Formula, Symmetry, System, Method, Remark, Highest zone-center phonon [cm⁻¹], measured
Cu3PS4, Pmn21, +2.25% shear strain between [100] and [001], PBEsol, without LO-TO splitting, 491, "unstrained Cu3PS4 (Pmn21): highest zone-centre phonon 539 cm⁻¹ (298 K, A' mode, IR and Raman)"
K2HgTiTe4, I-42m, "-4.5% biaxial strain in the (001) plane, other dimensions held", PBE, without LO-TO splitting, 256, -
LaZnPO, P4/nmm, +0.5% biaxial strain in the (100) plane, PET-OMAD-S (machine-learned potential), without LO-TO splitting, 401, -
BaMnPb2, I4/mmm, -, PET-OMat-S (machine-learned potential), not the ground state; without LO-TO splitting, 171, -